Computed values

With LAK ΔSCF on r²SCAN geometries, we obtain for an O atom (bonded to 2 Hf at 1.96 to 1.97 Å with an angle of 132°; 0.8 Å from the defect's centre; 2.8 Å into the amorphous HfO2 from the electrode's outer plane) at an O vacancy (2.1 Å into the amorphous HfO2 from the electrode's outer plane) in a stack of amorphous HfO2 capacitor with TiN(001) electrodes and 5.2 excess O atoms per nm² (remark: atoms' shifts narrowly missed their lab check; one small model of the interface; the stack has a lower, rebuilt form; includes a wider rearrangement of the stack; atoms move off their sites; the shift's zero is unsure by a few tenths of an eV) a core-level O 1s binding-energy shift (relative to the mean line 3 to 5.5 Å from the metal in the amorphous HfO2 without the defect) of -0.24 eV.